Calculated properties

compound  system  method  remark  result
the reaction Mo((CH3)3CN)2(N(CH3)2)2* → Mo(CH3C(CH2)(CH3)N)((CH3)3CN)(N(CH3)2)2* + H* on Mo(321) precovered with 3.0 N(CH3)2 per nm²  1.67 nm² cell  harmonic transition-state theory on RPBE//rev-vdW-DF2  the program warned about an electronic state; an adsorbed state may be short-lived; may be too fast, as any rise to the separated fragments isn't counted; the reactant is unbound in this method, so this means little  log10 of the forward rate constant in s⁻¹ (200 °C) -56.2; log10 of the forward rate constant in s⁻¹ (300 °C) -45.4; log10 of the forward rate constant in s⁻¹ (400 °C) -37.8
reaction Ru(Me-amd)2(CO)2* → Ru(CH3NC(CH3)NCH2)(Me-amd)(CO)2* + H* on Al-terminated RuAl(100) precovered with 14.9 Al per nm²  1.61 nm² cell, Me-amd: N,N'-dimethylacetamidinate  harmonic transition-state theory on RPBE//rev-vdW-DF2  the surface itself rearranges; the layer is metastable; may be too fast, as any rise to the separated fragments isn't counted; the reactant is unbound in this method, so this means little  log10 of the forward rate constant in s⁻¹ (200 °C) -1.9; log10 of the forward rate constant in s⁻¹ (300 °C) 0.7; log10 of the forward rate constant in s⁻¹ (400 °C) 2.5
the reaction acac* + NH3* → Hacac* + NH2* on Ir(100)  Hacac: acetylacetone (enol), acac: acetylacetonate  harmonic transition-state theory on r2SCAN+rVV10//rev-vdW-DF2  the same calculation in rev-vdW-DF2 missed its lab check on barriers  log10 of the forward rate constant in s⁻¹ (200 °C, per site at unit coverages) 1.5; log10 of the forward rate constant in s⁻¹ (300 °C, per site at unit coverages) 3.3; log10 of the forward rate constant in s⁻¹ (400 °C, per site at unit coverages) 4.6; log10 of the backward rate constant in s⁻¹ (300 °C, per site at unit coverages) 2.6
reaction Rh(CH<sub>2</sub>CHCH<sub>2</sub>)<sub>3</sub>* + H* → Rh(CH<sub>2</sub>CHCH<sub>2</sub>)<sub>2</sub>* + CH<sub>3</sub>CHCH<sub>2</sub>* on the Rh(111) surface  -  harmonic transition-state theory on RPBE//rev-vdW-DF2  the barrier may be far too high, as the path may not begin at the reactant's lowest pose; only an estimate, as no saddle converged  log10 of the forward rate constant in s⁻¹ (200 °C, per site at unit coverages) 12.4; log10 of the forward rate constant in s⁻¹ (300 °C, per site at unit coverages) 12.6; log10 of the forward rate constant in s⁻¹ (400 °C, per site at unit coverages) 12.7; log10 of the backward rate constant in s⁻¹ (300 °C, per site at unit coverages) -1.7
reaction Ru(CH2CHCHCH2)(PhEt)* → Ru(cyclo[C(CHCH3)CHCHCHCHCH])(CH2CHCHCH2)* + H* on Ru(0001) precovered with 7.5 H per nm²  1.59 nm² cell, PhEt: ethylbenzene  harmonic transition-state theory on rev-vdW-DF2  this method missed its lab check on clean surfaces' barriers; a bond is so stretched that an adsorbate may be little more than its pieces; may be too fast, as any rise to the separated fragments isn't counted  log10 of the forward rate constant in s⁻¹ (200 °C) 8.5; log10 of the forward rate constant in s⁻¹ (300 °C) 9.1; log10 of the forward rate constant in s⁻¹ (400 °C) 9.6
dissociation of adsorbed Ni(CH<sub>2</sub>CHCH<sub>2</sub>)<sub>2</sub> into adsorbed Ni(CH<sub>2</sub>CHCH<sub>2</sub>)(CH<sub>2</sub>CHCH) and H on Ni/Si-terminated NiSi(111) with 7.8 preadsorbed Ni atoms per nm²  periodic surface cell of 1.16 square nanometres  harmonic transition-state theory on RPBE//rev-vdW-DF2  an adsorbed state may be short-lived; the barrier may be far too high, as the path may not begin at the reactant's lowest pose; a lower path, on which other bonds change too, may exist; may be too fast, as any rise to the separated fragments isn't counted  log10 of the forward rate constant in s⁻¹ (200 °C) 0.2; log10 of the forward rate constant in s⁻¹ (300 °C) 2.4; log10 of the forward rate constant in s⁻¹ (400 °C) 3.9
reaction Ti(N(CH3)2)2Cl2* → Ti(N(CH3)2)Cl2* + N(CH3)2* on Si-terminated C54-TiSi2(111) precovered with 8.8 Cl per nm²  periodic surface cell of 1.36 square nanometres  harmonic transition-state theory on optB88-vdW//rev-vdW-DF2  the same calculation in rev-vdW-DF2 missed its lab check on clean surfaces' barriers; the surface itself rearranges; the layer rearranges into a lower form than its reference; counts from the reactant's rearranged layer; the top may be too high, as its layer is in a higher form than the reactant's; the search may have missed a lower arrangement of the layer; may include a further rebuilding of the surface; DFT didn't follow the whole path; may be too fast, as any rise to the separated fragments isn't counted  log10 of the forward rate constant in s⁻¹ (200 °C) -34.1; log10 of the forward rate constant in s⁻¹ (300 °C) -26.7; log10 of the forward rate constant in s⁻¹ (400 °C) -21.6